Compound & Symmetry & Method & Main EELS peak energy (TDDFT) [eV] \\
\hline
MnCrGeO$_{6}$ & P4$_{2}$nm & time-dependent r2SCAN & 27.7 \\
Mn2OF2 & Cc & time-dependent LDA & 23.2 \\